Simulation summary

| Crystal | Case | Functional | Result |
|---|---|---|---|
| gaseous Cr(CO)5 | - | ωB97M-V//PBE0-D3(BJ) | ground-state 2S+1 1 |
| gaseous MoH2Cl2 | name: dichlorodihydridomolybdenum | ωB97M-V//ωB97X-D3(BJ) | 2S+1 (ground state) 3 |